| compound | symmetry | case | theory | remark | result |
|---|---|---|---|---|---|
| hexagonal-diamond Ge | P63/mmc | (0001) surface, 6.6 Å film, hydrogen-capped | PET-OMAD-S (machine-learned potential) | - | excess energy per unit surface area vs. the bulk and free H$_{2}$ molecules 0.265 J/m^2 |
| AuCuSn2 | P-3m1 | (11-20) surface, 6.3 Å film | DFT (PBEsol) | - | work function φ 4.4 eV |
| L12 Pd3Fe | Pm-3m | neutral Fe-on-Pd antisite, 32-atom cell, Pd-rich | AM05 | doubtful: it includes the strain energy of another functional's geometry | E$_{form}$ 0.6 eV |
| ordered Ta$_{0.5}$Nb$_{0.5}$C | P4/mmm | - | r²SCAN+D3(BJ) | - | density of states N(E) averaged over approximately E$_{F}$ ± 0.2 eV 0.322 states/eV per atom; average Fermi velocity 9.060 10⁵ m/s; VRH shear modulus G 246.2 GPa; Hill-averaged Young's modulus 592.7 GPa; C$_{11}$ 642.2 GPa; C$_{12}$ 237.7 GPa |